According to DFT (PBEsol), Ag diffusion along the coincidence interface of Rh(111) with Ti-terminated TiN(111) (matched at 16:13 surface cells, rotated by 13.9°, TiN strained by -0.4% and -0.4%) (remark: the same calculation in r2SCAN missed its lab check; an idealized interface; metastable, as the host can rebuild around the defect) has an E(Ag_Rh + V_Rh pair) − E(most stable Ag state there) of 1.38 eV.